Computed values

Hf4S5SeTe2 in P3m1, on the lattice of Mo4S5SeTe2 | r2SCAN+rVV10 (remark: doubtful) | density of states within about 0.4 eV of the Fermi energy 0.492 states/eV per atom
Ni3FeLi2O8 in R-3m, +1.5% biaxial strain in the (0001) plane | LDA | density of states within about 0.4 eV of the Fermi energy 0.484 states/eV per atom | spin polarization near the Fermi level -52.90 % | largest on-site spin moment 1.163 Bohr magnetons | E_strain 3.218 meV per atom | average of the two in-plane principal stresses (tension taken as positive) 4.129 GPa
AlCr4N3 in P6_3/mmc | LDA | density of states within about 0.4 eV of the Fermi energy 1.071 states/eV per atom | spin polarization near the Fermi level 30.11 % | largest on-site spin moment 1.665 Bohr magnetons
Sr2Cu3InO7 in Pmmm | r²SCAN | density of states within about 0.4 eV of the Fermi energy 0.226 states/eV per atom
SnTa3S6 in P6_3/mcm, -2% biaxial strain in the (0001) plane | GGA-PBE | density of states within about 0.4 eV of the Fermi energy 0.277 states/eV per atom | E_strain 11.33 meV per atom | average of the two in-plane principal stresses (tension taken as positive) -4.221 GPa
HfZr3Se8 in Cmmm | LDA | density of states within about 0.4 eV of the Fermi energy 0.677 states/eV per atom
Zn2Y in P6_3/mmc | LAK | density of states within about 0.4 eV of the Fermi energy 0.593 states/eV per atom
NbWS3Te in P-6m2 | PBE+D3(BJ) (remark: doubtful) | density of states within about 0.4 eV of the Fermi energy 0.396 states/eV per atom
TiMoGe4 in P2/c | r2SCAN+rVV10 | density of states within about 0.4 eV of the Fermi energy 0.440 states/eV per atom
Ni8GeSi7 in Pm | r²SCAN | density of states within about 0.4 eV of the Fermi energy 0.271 states/eV per atom
Al12CuAgIr2 in P3m1, at 20 GPa | r²SCAN | density of states within about 0.4 eV of the Fermi energy 0.276 states/eV per atom
NiIn2S4 in Fd-3m, -1.5% uniaxial strain along [111] | GGA-PBEsol | density of states within about 0.4 eV of the Fermi energy 0.665 states/eV per atom | spin polarization near the Fermi level -24.28 % | largest on-site spin moment 0.689 Bohr magnetons | E_strain 1.214 meV per atom | applied uniaxial stress (σ > 0 for tension) -1.307 GPa